AlSb [F-43m], +2% biaxial strain in the (111) plane
functional: HSE06@PBE
computed band gap E_g: 1.40 eV
measured: unstrained AlSb (zincblende, F-43m): band gap 1.63 eV

In₅NP₃As [Imm2]
functional: DFT (r2SCAN)
volume: 23.8 Å^3/atom